LDA on r2SCAN+rVV10 geometries run on free-standing (011) slab of polar orthorhombic (Pca21) HfO₂ with 12 cation layers, polar along c, added OH⁻/H⁺ ion pairs at 1 per 37 Å² cell, anion on the positive face and cation on the negative (remark: not checked against measurements; the bare film is only metastable) finished: energy change from the bare film (per pair of charges put on the faces, taking up H2O, negative if favorable) = -3.876 eV
r2SCAN ΔSCF on r2SCAN+rVV10 geometries run on α-cristobalite SiO₂ (101) with silanol number α_OH = 4.9 nm⁻² (single silanols), Zn atom (in CH3O3Zn; bonded to 2 O, and to 2 O of the surface) of the adsorbed product of the step O-ZnMe* + O3 → O-Zn(OOOMe)* (earlier: ZnMe2 binds at O-H and loses Me as CH4), adsorbate coverage of 0.61 per nm² (remark: its lab check passed, but had no case like this; its calibration, in a metal, may not carry over; the product may have lower forms) finished: core-level Zn 2p3/2 binding energy (from the vacuum level of the adsorbate-free surface, calibrated to one measured line) = 1028.23 eV